{"compound": "Al vacancy near the interface of pseudomorphic Al0.5Ga0.5N on GaN(0001)", "system": "6.0 Å into the Al0.5Ga0.5N from interface 2, the N face, (000-1), of GaN against Al0.5Ga0.5N, at a site bonded to 4 N", "method": "hybrid DFT (HSE06)", "remark": "one site in one model; the defect moves or rebonds away from this site", "total spin magnetic moment (q = +4) [μ_B]": 1, "shortest N-N distance across the vacancy in charge state +4 [angstrom]": 1.26, "maximum on-site spin moment from Hirshfeld partitioning, on N, charge state +4 [μ_B]": 0.75}
{"compound": "amorphous Ga2O3 (a-Ga2O3)", "system": "O atom (neighbours Ga at 1.84 Å (which has 4 O), Ga at 1.99 Å (4 O), Ga at 2.03 Å (5 O)), defect-free, quenched sample 5, 1 eV broadening, energy scale calibrated to ZnO's measured peak", "method": "LAK with a full core hole on r2SCAN geometries", "remark": "not checked against measurements; a learned potential made the glass", "peak absorption cross section at the oxygen K edge (1st peak out of 2) [Mb]": 1.09, "oxygen K-edge photoabsorption cross section at peak 2 of 2 [Mb]": 1.02}
{"compound": "iPrOH adsorbed on chlorinated rutile TiO2(110), with 2.6 terminal Cl and 2.6 bridging Cl per nm²", "system": "coverage 0.87 per nm², intact", "method": "r2SCAN+rVV10", "deformation energy of the surface [eV]": 0.44, "deformation energy of the adsorbate [eV]": 0.11, "adsorbate-slab interaction energy, excluding deformation energies [eV]": -2.20, "dispersion component of the adsorption energy from the nonlocal correlation functional [eV]": -0.44}
{"compound": "zinc-blende GaAs", "space_group": "No. 216", "system": "N-on-As substitution complexed with interstitial H (N_{As}–H_{i}), net spin 0 μB at charge +1 and 1 μB at charge 0", "method": "DFT (r2SCAN)", "remark": "such values missed their lab check", "spectral width of the emission at T = 0 K (h⁺ capture, initial q = 0) [eV]": 0.18}
{"compound": "diamond cubic Si", "system": "substitutional Au impurity complexed with interstitial Cr (Au_{Si}–Cr_{i}), net spin 2 μB at charge +1 and 3 μB at charge 0", "method": "HISS", "remark": "may be a broken-symmetry spin state; such barriers missed their lab check, and real ones can be far lower", "Marcus electron-capture barrier, q = +1 [eV]": 2.48, "Marcus barrier for hole capture in charge state 0 [eV]": 0.20}
{"compound": "sapphire (Al2O3)", "system": "Hf-on-Al substitution complexed with interstitial H (Hf_{Al}–H_{i}), net spin 0 μB at charge +2 and 1 μB at charge +1, in a metastable form at charge +2", "method": "DFT (r2SCAN)", "remark": "one charge is never the lowest (negative U); the pair isn't bound at some charges; one vibration describes it poorly; such values missed their lab check", "Huang–Rhys factor S for relaxation in charge state +2 from the geometry of charge state +1": 33, "effective phonon frequency ħΩ for charge state +2 in the +2/+1 configuration coordinate diagram [meV]": 128, "Huang–Rhys factor S for relaxation in charge state +1 from the geometry of charge state +2": 39, "effective phonon frequency ħΩ for charge state +1 in the +2/+1 configuration coordinate diagram [meV]": 55}
{"compound": "IrO2", "space_group": "No. 136", "system": "Re-on-Ir substitution (Re_{Ir}), rich limits set by the pure elements or spontaneous vacancies, ignoring other compounds", "method": "PBEsol on r2SCAN geometries", "remark": "not checked against measurements", "defect formation energy of dissolved Re, Ir-rich chemical potentials, bulk Re reference [eV]": -1.62, "defect formation energy of dissolved Re, O-rich chemical potentials, bulk Re reference [eV]": -4.28}
{"compound": "Ru(EtCp)2 + clean Ti(0001) adsorption system", "system": "coverage 0.84 per nm², intact", "method": "rev-vdW-DF2", "remark": "the program warned about an electronic state; partly dissociated, with a bond stretched by over 18%; at best metastable, as a reacted form is lower in r2SCAN+rVV10", "length of the shortest adsorbate-to-surface Ru-Ti bond [angstrom]": 2.33}